Calculated properties

Compound	Space group	Case	Theory	Remark	Result
CaGe(BO3)2	R-3	Sb on Ge's site, in the growth that favours it most	r2SCAN with HSE06 band edges	-	formation energy with Fermi level at valence band top (charge +1) -2.97 eV; formation energy with Fermi level at valence band top (charge 0) 1.75 eV; formation energy with Fermi level at valence band top (charge -1) 5.86 eV
scheelite-type BaMoO4	I41/a	Pm on Ba's site, in the growth that favours it most	r2SCAN with HSE06 band edges	further charges may be stable	formation energy with Fermi level at valence band top (charge +1) -3.68 eV; formation energy with Fermi level at valence band top (charge 0) 0.58 eV
orthorhombic tin(II) oxide carbodiimide	Pccn	Sn-site Sb, assuming phase equilibrium with the bulk decomposition products	r2SCAN with HSE06 band edges	further charges may be stable	formation energy with Fermi level at valence band top (charge +1) 0.02 eV
rhombohedral IGZO	R3m	Ga-site Nb, in the growth environment that most promotes this defect	r2SCAN with HSE06 band edges	further charges may be stable	formation energy with Fermi level at valence band top (charge +2) -4.25 eV; formation energy with Fermi level at valence band top (charge +1) -1.50 eV
rhombohedral calcium carbodiimide	R-3m	Ca-site Mn, in the growth environment that most promotes this defect	r2SCAN with HSE06 band edges	-	formation energy with Fermi level at valence band top (charge +2) -0.30 eV; formation energy with Fermi level at valence band top (charge +1) 0.18 eV; formation energy with Fermi level at valence band top (charge 0) 1.31 eV
ilmenite-type TiSnO3	R-3	Sb on Sn's site, in the growth that favours it most	r2SCAN+rVV10 with HSE06 band edges	further charges may be stable	formation energy with Fermi level at valence band top (charge +1) 0.12 eV
trigonal Bi1 O6 Sb1 Sn1	P312	Sb-site W, in the growth environment that most promotes this defect	r2SCAN with HSE06 band edges	further charges may be stable	formation energy with Fermi level at valence band top (charge +1) -1.24 eV; formation energy with Fermi level at valence band top (charge -1) 4.78 eV
Pb2B2O5	P1	C on O's site, site 1a at 0.9 0.43 0.41, in the growth that favours it most	r2SCAN with HSE06 band edges	further charges may be stable	formation energy with Fermi level at valence band top (charge +2) -0.08 eV
orthorhombic Ba2 Ga6 O11	Pnnm	Ga interstitial, in the growth environment that most promotes this defect	r2SCAN with HSE06 band edges	-	formation energy with Fermi level at valence band top (charge +1) -0.93 eV
cubic KY3F10	-	F-site O, Wyckoff position 32f (0.39, 0.39, 0.39), at the chemical potential limit most favorable to the defect	r2SCAN with HSE06 band edges	-	formation energy with Fermi level at valence band top (charge +1) 0.43 eV
rutile tin(IV) oxide	-	Sn-site K, in the growth environment that most promotes this defect	r2SCAN with HSE06 band edges	further charges may be stable	formation energy with Fermi level at valence band top (charge -2) 11.31 eV; formation energy with Fermi level at valence band top (charge -3) 13.49 eV
orthorhombic Na1 O8 Ta3	Ibam	Ta-site W, Wyckoff 8j, (x, y, z) = (0.24, 0.26, 0), defect E_f minimized over growth conditions	r2SCAN with HSE06 band edges	-	formation energy with Fermi level at valence band top (charge +1) -2.63 eV; formation energy with Fermi level at valence band top (charge 0) 0.77 eV; formation energy with Fermi level at valence band top (charge -1) 4.80 eV
rhombohedral gallium(III) fluoride	R-3c	Ga-site Mg, in the growth environment that most promotes this defect	r2SCAN with HSE06 band edges	further charges may be stable	formation energy with Fermi level at valence band top (charge 0) 1.10 eV
monoclinic lutetium disilicate	C2/m	O-site N, 2c site (0, 0, 0.5), most favorable growth conditions for this defect	r2SCAN with HSE06 band edges	-	formation energy with Fermi level at valence band top (charge +1) 0.89 eV
Bi2W2O9	Pbcn	C on O's site, site 8d at 0.25 0.01 0.41, in the growth that favours it most	r2SCAN with HSE06 band edges	further charges may be stable	formation energy with Fermi level at valence band top (charge +2) -0.24 eV
Ruddlesden–Popper Nd2Ti2O5S2	-	Ti-site Nb, in the growth environment that most promotes this defect	r2SCAN with HSE06 band edges	further charges may be stable	formation energy with Fermi level at valence band top (charge +1) -1.52 eV; formation energy with Fermi level at valence band top (charge 0) 0.51 eV
tetragonal K1 La1 Na1 Nb1 O5	P4/nmm	O-site F, Wyckoff 8j, (x, y, z) = (0.02, 0.02, 0.68), defect E_f minimized over growth conditions	r2SCAN with HSE06 band edges	further charges may be stable	formation energy with Fermi level at valence band top (charge 0) 0.81 eV
monoclinic Ga2 O9 Pr4	P21/c	antisite Pr on the Ga sublattice, 4e (0.15, 0.19, 0.62), under optimal growth conditions for forming this defect	r2SCAN with HSE06 band edges	further charges may be stable	formation energy with Fermi level at valence band top (charge 0) 2.00 eV
β-La2WO6	P212121	Co on W's site, site 4a at 0.05 0.73 0.82, in the growth that favours it most	r2SCAN with HSE06 band edges	further charges may be stable	formation energy with Fermi level at valence band top (charge -4) 12.07 eV
orthorhombic diindium trioxide	Pbcn	O-site N, 8d site (0.15, 0.39, 0.4), growth conditions most favorable to the defect	r2SCAN with HSE06 band edges	-	formation energy with Fermi level at valence band top (charge 0) 2.92 eV; formation energy with Fermi level at valence band top (charge -1) 5.03 eV
tetragonal ordered Sn0.5Ge0.5O2	I41md	Sn-site Al, in the growth environment that most promotes this defect	r2SCAN with HSE06 band edges	further charges may be stable	formation energy with Fermi level at valence band top (charge 0) 1.71 eV
rock-salt barium monosulfide	-	S-site N, in the growth environment that most promotes this defect	r2SCAN+rVV10 with HSE06 band edges	further charges may be stable	formation energy with Fermi level at valence band top (charge +3) -1.08 eV
orthorhombic As1 Cd1 Ge1 P1	I212121	Cd-site Gd, in the growth environment that most promotes this defect	r2SCAN with HSE06 band edges	-	formation energy with Fermi level at valence band top (charge +1) 1.27 eV
triclinic Li4 O5 W1	P-1	W-site Ta, in the growth environment that most promotes this defect	r2SCAN with HSE06 band edges	-	formation energy with Fermi level at valence band top (charge 0) 1.21 eV; formation energy with Fermi level at valence band top (charge -1) 2.71 eV
monoclinic ordered Sr0.2Ca0.8O	C2/m	Ca-site Mn, 4i, frac. coords. 0.4 0 0.6, growth conditions minimizing the defect's E_form	r2SCAN with HSE06 band edges	-	formation energy with Fermi level at valence band top (charge 0) 0.66 eV
tetragonal tungstia	P-421m	W-site Ni, in the growth environment that most promotes this defect	r2SCAN with HSE06 band edges	further charges may be stable; The perfect crystal gains by a distortion that a defect or a carrier set off in another calculation, so it is probably unstable at 0 K, and these numbers are for the undistorted form	formation energy with Fermi level at valence band top (charge -2) 8.50 eV
zircon-type hafnium(IV) silicate	-	Hf-site Al, in the growth environment that most promotes this defect	r2SCAN with HSE06 band edges	-	formation energy with Fermi level at valence band top (charge +1) 3.15 eV; formation energy with Fermi level at valence band top (charge 0) 3.53 eV; formation energy with Fermi level at valence band top (charge -1) 4.91 eV
YAlF6	Fm-3m	Si on Al's site, in the growth that favours it most	r2SCAN with HSE06 band edges	-	formation energy with Fermi level at valence band top (charge +1) -5.79 eV; formation energy with Fermi level at valence band top (charge -1) 10.58 eV
Sr2V2O7	C2/m	W on V's site, in the growth that favours it most	r2SCAN with HSE06 band edges	-	formation energy with Fermi level at valence band top (charge +1) -1.77 eV
Sm2Ti2O5S2	I4/mmm	Ti on Sm's site, in the growth that favours it most	r2SCAN with HSE06 band edges	further charges may be stable	formation energy with Fermi level at valence band top (charge +1) -0.28 eV
monoclinic Ba1 Bi2 O4	C2/m	Ba interstitial, in the growth environment that most promotes this defect	r2SCAN+rVV10 with HSE06 band edges	further charges may be stable	formation energy with Fermi level at valence band top (charge +2) -0.40 eV; formation energy with Fermi level at valence band top (charge +1) 3.22 eV; formation energy with Fermi level at valence band top (charge 0) 6.91 eV
rhombohedral Mo1 O6 Te1	R-3	antisite Mo on the Te sublattice, assuming phase equilibrium with the bulk decomposition products	r2SCAN with HSE06 band edges	-	formation energy with Fermi level at valence band top (charge 0) -0.08 eV